DFT results

At the r2SCAN+rVV10 level, triclinic C₁₉H₁₁Cl₂CuN₃OS₂ (No. 2) shows a minimum carbon–hydrogen bond distance d_min of 1.08 Å, a minimum carbon–nitrogen bond distance d_min of 1.33 Å, a minimum carbon–oxygen bond distance d_min of 1.36 Å, a minimum C–C interatomic distance of 1.37 Å, a minimum carbon–sulfur bond distance d_min of 1.71 Å and a minimum copper–nitrogen bond distance d_min of 1.96 Å.

According to r2SCAN+rVV10, monoclinic C₆H₇NO₃S (No. 14) has a minimum hydrogen–nitrogen bond distance d_min of 1.03 Å, a minimum carbon–hydrogen bond distance d_min of 1.08 Å, a minimum C–C interatomic distance of 1.38 Å and a minimum oxygen–sulfur bond distance d_min of 1.46 Å.

At the r2SCAN+U level, CdAlCrO4 (P4122) shows a minimum aluminum–oxygen bond distance d_min of 1.93 Å, a minimum chromium–oxygen bond distance d_min of 2.02 Å and a minimum cadmium–oxygen bond distance d_min of 2.13 Å.

According to r²SCAN, hexagonal In₂PdMg₃La₃ (No. 189) has a minimum magnesium–palladium bond distance d_min of 2.97 Å, a minimum magnesium–indium bond distance d_min of 3.05 Å and a minimum lanthanum–palladium bond distance d_min of 3.07 Å.

At the r²SCAN level, CoPt5 (C2/m) shows a minimum cobalt–platinum bond distance d_min of 2.69 Å and a minimum Pt–Pt interatomic distance of 2.69 Å.

At the r²SCAN level, monoclinic TcCuF₇ (No. 15) shows a minimum technetium–fluorine bond distance d_min of 1.83 Å and a minimum copper–fluorine bond distance d_min of 1.85 Å.

According to r2SCAN+rVV10, orthorhombic InSr₁₁Sb₉ (No. 45) has a minimum Sb–Sb interatomic distance of 2.86 Å, a minimum indium–antimony bond distance d_min of 2.93 Å and a minimum strontium–antimony bond distance d_min of 3.19 Å.

At the r²SCAN level, Ba2SrGe2 (P4/mbm) shows a minimum Ge–Ge interatomic distance of 2.54 Å, a minimum strontium–germanium bond distance d_min of 3.40 Å and a minimum barium–germanium bond distance d_min of 3.48 Å.